When PtS (platinum(II) sulfide) in P4_2/mmc, tetragonal (uniaxial ε_[001] = +3%, ε⊥ = 0) is calculated with DFT-r2SCAN, the energy relative to the unstrained structure is 15.97 meV atom⁻¹ and the uniaxial stress σ (positive in tension) is 8.963 GPa. We ran DFT-PBEsol on Ga3NP2 in I-4m2, tetragonal ((001) in-plane biaxial strain of -0.75%) and found that its energy relative to the unstrained structure is 1.309 meV atom⁻¹. We ran DFT-PBEsol on wurtzite ZnO in P63mc (-1.6% biaxial strain in the (0001) plane) and found that its energy relative to the unstrained structure is 4.847 meV atom⁻¹ and its average of the two in-plane principal stresses (tension taken as positive) is -3.429 GPa. When AlB3N4 in P-4m2 (-2.25% biaxial strain in the (100) plane) is calculated with PBE+D3(BJ), the energy relative to the unstrained structure is 19.44 meV atom⁻¹ and the average of the two in-plane principal stresses (tension taken as positive) is -20.47 GPa. When MgZnSe2 in R-3m (+2.25% shear strain between [11-20] and [0001]) is calculated with DFT-r2SCAN, the energy relative to the unstrained structure is 0.994 meV atom⁻¹ and the shearing stress is 0.708 GPa. We ran GFN1-xTB (tight binding) on zinc-blende AlAs in F-43m (+3% uniaxial strain along [001]) and found that its energy relative to the unstrained structure is 3.046 meV atom⁻¹ and its uniaxial stress σ (positive in tension) is 1.583 GPa. We ran DFT-PBEsol on cubic BAs in F-43m (-2.25% uniaxial strain along [110]) and found that its energy relative to the unstrained structure is 6.931 meV atom⁻¹ and its uniaxial stress σ (positive in tension) is -7.313 GPa. We ran DFT-PBEsol on PdK2C2 in P-3m1, trigonal (ε_[0001] = +1%, uniaxial) and found that its energy relative to the unstrained structure is 1.907 meV atom⁻¹ and its uniaxial stress σ (positive in tension) is 2.606 GPa.